First-principles data

## monoclinic GaMgAs (001) surface [C2], 22.5 Å thick
rVV10 results
remark: doubtful: the cells may differ in a second way, such as a distortion that only some of them made, so their differences needn't come from the stated change
surface formation energy: 0.43 J m-2

## NbTeBr3 [P2/c], neutral Br vacancy (site 1 of 3), 40-atom cell, from the pure elements
PBEsol results
remark: doubtful: it includes the strain energy of another functional's geometry
formation energy: 2.54 eV